Computed values

Calculations on tricarbonyl(1,3-cyclohexadiene)ruthenium adsorbed on AlN(0001) with 3/4 ML NH2 and 1/4 ML NH3 on the top-layer Al atoms (1.00 nm² of surface per supercell) with transition-state theory on ωB97M-V//r2SCAN+rVV10 (remark: not checked against measurements; the polar slab has an unscreened field) yield a Arrhenius activation energy of molecular desorption (250 °C) of 0.58 eV, a log10 of the rate constant of molecular desorption in s⁻¹ (150 °C) of 10.9, a log10 of the rate constant of molecular desorption in s⁻¹ (250 °C) of 12.2 and a log10 of the rate constant of molecular desorption in s⁻¹ (350 °C) of 13.1.
With transition-state theory on rev-vdW-DF2//r2SCAN+rVV10, we obtain for MoCl5 adsorbed on a full inhibitor layer of methanesulfonic acid (bound by MeSO3H → CH3SO3* + ½ H2; 6.1 per nm²) on bare W(110) surface (1.48 nm² of surface per supercell) (remark: not checked against measurements; each molecule is taken to wait as the bound ion; the adsorbed precursor is ionized, so this holds only at about one per cell; with estimated vibrations) a Arrhenius activation energy of molecular desorption (400 °C) of 1.50 eV, a log10 of the rate constant of molecular desorption in s⁻¹ (250 °C) of 2.3, a log10 of the rate constant of molecular desorption in s⁻¹ (400 °C) of 5.6 and a log10 of the rate constant of molecular desorption in s⁻¹ (550 °C) of 7.6.